Calculated properties

According to r2SCAN+U, Co2Fe3W(PO4)6 (R3) has a P 3p electron count per atom (filled states) of 1.0, a barycentre of the filled part of the P 3p band referenced to the valence band edge E_v of -6.18 eV, an O 2p electron count per atom (filled states) of 5.1 and a barycentre of the filled part of the O 2p band referenced to the valence band edge E_v of -4.01 eV.

At the r2SCAN level, ScAgAl intermetallic (P63/mmc, hexagonal) shows a Sc 3d electron count per atom (filled states) of 1.8, a barycentre of the filled part of the Sc 3d band referenced to the Fermi energy of -1.82 eV, an Ag 4d electron count per atom (filled states) of 9.7, a barycentre of the filled part of the Ag 4d band referenced to the Fermi energy of -5.62 eV, an Al 3p electron count per atom (filled states) of 2.7 and a barycentre of the filled part of the Al 3p band referenced to the Fermi energy of -2.49 eV.